Computed values

| compound | symmetry | method | result |
|---|---|---|---|
| Ca2ZrNbN4 | P2/m | r²SCAN | electron occupation of the 4d subshell per zirconium atom 2.2; normalized first moment of the occupied Zr 4d projected density of states about E_F -4.44 eV; electron occupation of the 4d subshell per niobium atom 3.1; normalized first moment of the occupied Nb 4d projected density of states about E_F -4.52 eV; electron occupation of the 2p subshell per nitrogen atom 4.4; normalized first moment of the occupied N 2p projected density of states about E_F -4.03 eV |
| Mg2Ir3Al9 | Cmcm | r²SCAN | electron occupation of the 5d subshell per iridium atom 8.3; normalized first moment of the occupied Ir 5d projected density of states about E_F -3.48 eV; electron occupation of the 3p subshell per aluminum atom 2.3; normalized first moment of the occupied Al 3p projected density of states about E_F -4.01 eV |
| Zr4CTe5 | C2/m | r²SCAN+rVV10 | electron occupation of the 4d subshell per zirconium atom 3.0; electron occupation of the 2p subshell per carbon atom 3.4; normalized first moment of the occupied C 2p projected density of states about E_F -3.15 eV; electron occupation of the 5s subshell per tellurium atom 1.8; normalized first moment of the occupied Te 5s projected density of states about E_F -11.09 eV; electron occupation of the 5p subshell per tellurium atom 4.3 |
| Cu2Au3Al | Cmmm | r²SCAN | electron occupation of the 3d subshell per copper atom 9.8; normalized first moment of the occupied Cu 3d projected density of states about E_F -2.61 eV; electron occupation of the 5d subshell per gold atom 9.7; normalized first moment of the occupied Au 5d projected density of states about E_F -5.27 eV; electron occupation of the 3p subshell per aluminum atom 2.6; normalized first moment of the occupied Al 3p projected density of states about E_F -4.74 eV |
| LaSc2O2N | P-3m1 | r²SCAN | electron occupation of the 5d subshell per lanthanum atom 1.9; normalized first moment of the occupied La 5d projected density of states about E_F -2.54 eV; electron occupation of the 4f subshell per lanthanum atom 0.2; normalized first moment of the occupied La 4f projected density of states about E_F -2.54 eV; electron occupation of the 3d subshell per scandium atom 1.4; normalized first moment of the occupied Sc 3d projected density of states about E_F -4.72 eV |
| ScNiRuZn | F-43m | r²SCAN | electron occupation of the 3d subshell per scandium atom 2.0; normalized first moment of the occupied Sc 3d projected density of states about E_F -2.17 eV; electron occupation of the 3d subshell per nickel atom 8.9; normalized first moment of the occupied Ni 3d projected density of states about E_F -1.67 eV; electron occupation of the 4d subshell per ruthenium atom 7.8; normalized first moment of the occupied Ru 4d projected density of states about E_F -1.63 eV |
| Ba2LaNbO6 | R-3 | r²SCAN | electron occupation of the 5p subshell per barium atom 5.9; mean energy of the filled barium 5p states measured from the valence band edge -10.71 eV; electron occupation of the 5d subshell per lanthanum atom 1.3; mean energy of the filled lanthanum 5d states measured from the valence band edge -2.13 eV; electron occupation of the 4f subshell per lanthanum atom 0.3; mean energy of the filled lanthanum 4f states measured from the valence band edge -1.08 eV |
| TlAuUS3 | Cmcm | r²SCAN+rVV10 | electron occupation of the 5f subshell per uranium atom 2.9; mean energy of the filled uranium 5f states measured from the valence band edge -0.70 eV; electron occupation of the 3p subshell per sulfur atom 4.5; mean energy of the filled sulfur 3p states measured from the valence band edge -3.12 eV |
| anti-ThCr2Si2-type Ce2BiO2 | I4/mmm | r²SCAN | electron occupation of the 6p subshell per bismuth atom 3.6; normalized first moment of the occupied Bi 6p projected density of states about E_F -1.76 eV; electron occupation of the 2p subshell per oxygen atom 4.7; normalized first moment of the occupied O 2p projected density of states about E_F -4.83 eV |
| PbAcAgS3 | P21/m | r²SCAN+rVV10 | electron occupation of the 4d subshell per silver atom 9.8; mean energy of the filled silver 4d states measured from the valence band edge -3.47 eV; electron occupation of the 6s subshell per lead atom 1.9; mean energy of the filled lead 6s states measured from the valence band edge -6.60 eV; electron occupation of the 6p subshell per lead atom 1.5; electron occupation of the 6d subshell per actinium atom 1.8 |
| C23H34O3 | P1 | r²SCAN+rVV10 | electron occupation of the 2p subshell per carbon atom 2.9; mean energy of the filled carbon 2p states measured from the valence band edge -4.33 eV; electron occupation of the 1s subshell per hydrogen atom 0.7; mean energy of the filled hydrogen 1s states measured from the valence band edge -4.82 eV; electron occupation of the 2p subshell per oxygen atom 4.6; mean energy of the filled oxygen 2p states measured from the valence band edge -3.56 eV |
| Sr11Bi10 | I4/mmm | r²SCAN+rVV10 | electron occupation of the 6s subshell per bismuth atom 1.8; normalized first moment of the occupied Bi 6s projected density of states about E_F -10.28 eV; electron occupation of the 6p subshell per bismuth atom 4.4; normalized first moment of the occupied Bi 6p projected density of states about E_F -1.74 eV |